Calculated properties

When In substituting for Pb (site 1 of 2) in LiScPb2O6 (R3) (25% In) is calculated with PBEsol, the net μ_spin per cell is 1 μB and the highest spin magnetic moment among all atomic sites is 0.241 μB.
We ran r2SCAN on a neutral Si-on-Au antisite (4-fold site) in GdAu2Si2 (P4/nmm) (30-atom cell, from the pure elements) (remark: doubtful: it includes the strain energy of another functional's geometry) and found that its defect formation energy is 1.30 eV.
When CrB-type YSi(001) surface (5.7 Å film) is calculated with MACE-MPA-0 (machine-learned potential), the surface energy σ is 1.29 J/m^2.
We ran PBEsol on intermetallic Mg5Zn (P4/mmm) and found that its electronic DOS in a window of about ±0.2 eV centered on the Fermi energy is 0.420 states/eV per atom.
When Tl2CdGeS4 (I-42m) is calculated with PET-MAD-S 1.6 (machine-learned potential), the lowest optical phonon frequency at Γ (imaginary shown as negative) is 15.72 1/cm.
We ran PBEsol on the (100) surface of MgAgCu2 (I-4m2) (7.7 Å film) (remark: doubtful) and found that its electronic DOS in a window of about ±0.2 eV centered on the Fermi energy is 0.323 states/eV per atom.
When intermetallic Zr4Zn3Al (P4/mmm) is calculated with OFR2, the electronic DOS in a window of about ±0.4 eV centered on the Fermi energy is 0.722 states/eV per atom.
When titanium on the scandium site (site 2 of 2) in scandium indium aluminum nitride Sc2InAlN4 (P4mm) (1 in 8) is calculated with HSE06, the calculated maximum bandgap in the neighbourhood of the Fermi energy is 0.666 eV and the calculated HOMO-LUMO gap is 0.000 eV.
When CdSiSb2 (I-42d) is calculated with HSE12, the harmonic average of the effective mass of holes over crystal directions is 0.134 mₑ.
When a (010) slab of strontium silver chromium telluride SrAgCrTe3 (P2_1/m) (4.2 Å film) is calculated with HSE06, the total magnetic moment per atom is 0.50 μB per atom.
We ran N12 on beryllium on the boron site in a sheet of UB2O6 (1 in 6) and found that its EA is 7.93 eV.
We ran PBEsol on N substituting for O (site 3 of 3) in LiRuPb2O6 (P21/c) (1 in 24) (remark: doubtful) and found that its substitutional energy is 3.20 eV.
When SrTl2S2 (R-3m) is calculated with r²SCAN+rVV10+SOC, the calculated band gap is 1.68 eV.
When a neutral Te-on-Ni antisite (8-fold site) in VNi2Te3 (P21/m) (24-atom cell) is calculated with rVV10, the mean outward displacement of first-shell atoms from the defect site is 0.207 Å and the maximum atomic displacement in the host lattice is 0.723 Å.
When intermetallic Cu3Sn(111) surface (Pm-3m) (8.8 Å film) is calculated with LDA, the electron work function is 4.84 eV.
When a (100) film of InSnBi (about 9 Å thick, with Au for the outermost In) is calculated with GAM (remark: doubtful), the electronic DOS in a window of about ±0.2 eV centered on the Fermi energy is 0.525 states/eV per atom.
We ran mBEEF on a (10-10) film of Na3Ba3AsSb2 (about 7 Å thick (on the ordered crystal's own axes), with Ca for the outermost Ba) and found that its calculated band gap is 0.41 eV.
When a nanosheet of magnesium lead iodide MgPb2I6 (C2/m) (1 layer) is calculated with HISS+SOC, the calculated band gap is 2.75 eV.
When scandium on the zirconium site in half-Heusler ZrPdGe (1 in 8) is calculated with MS2 (remark: doubtful: it includes the strain energy of another functional's geometry), the substitutional energy is 0.27 eV.
We ran PBEsol on intermetallic YTi2Co2 (I4/mmm) and found that its lowest optical phonon frequency at Γ (imaginary shown as negative) is 129.1 1/cm.
We ran PBE0+SOC on Mg15CdGe8O32 (R-3m) and found that its calculated maximum bandgap in the neighbourhood of the Fermi energy is 5.420 eV and its calculated HOMO-LUMO gap is 5.420 eV.
When a (100) slab of cadmium mercury zinc telluride CdHg2Zn2Te5 (C2) (5.0 Å film) is calculated with r2SCAN, the ionization potential is 5.26 eV.
We ran r2SCAN on a (110) slab of strontium mercury germanide Sr2HgGe (Fm-3m) (13.6 Å film) and found that its average nearest-neighbour interatomic distance is 3.315 Å, its slab thickness d between the centres of the outermost atoms is 11.09 Å and its minimum interatomic distance is 3.259 Å.
We ran vdW-DF-cx on PdAu4Ag4 (I4/mmm) (remark: doubtful: it includes the strain energy of another functional's geometry) and found that its ΔE_f is -0.08 eV per atom.
We ran HSE06 on Pb4STeSe2 (P4/mmm) and found that its a is 4.411 Å, its c lattice constant is 12.37 Å, its calculated density is 7.912 g/cm^3, its average nearest-neighbour interatomic distance is 3.026 Å, its average distance d_avg from Te to the 6 nearest atoms is 3.161 Å and its average distance d_avg from Se to the 6 nearest atoms is 3.111 Å.
When a sheet of InGa3Se4 (Cm) (2 layers) is calculated with LDA, the calculated lowest direct bandgap is 1.259 eV.
When Ga substituting for Al (site 1 of 3) in PtCuAl6 (P4/mmm) (1 in 24) is calculated with r2SCAN, the substitutional energy is 0.15 eV.
When ordered W1.5Mo0.5Cr (P4/mmm) is calculated with r2SCAN, the a is 3.065 Å, the c lattice constant is 9.192 Å, the calculated density is 14.45 g/cm^3, the average nearest-neighbour interatomic distance is 2.642 Å and the minimum interatomic distance is 2.630 Å.
We ran r²SCAN+SOC on In4SbTe3(100) surface (I4/mmm) (12.3 Å film) and found that its electronic DOS in a window of about ±0.2 eV centered on the Fermi energy is 0.342 states/eV per atom.
When the potassium indium iodide KInI3 (R3) is calculated with SCAN+rVV10 (remark: doubtful: it includes the strain energy of another functional's geometry), the ΔE_f is -1.17 eV per atom.
When FeNiSe4 (C2/m) is calculated with rVV10, the atomic volume is 19.3 Å^3/atom.
We ran EAM (force field) on L10 FeNi (P4/mmm) (remark: doubtful: the cell and its end members may not have kept one structure) and found that its mixing energy relative to Ni and Fe in the Fm-3m structure is -132.6 meV per atom.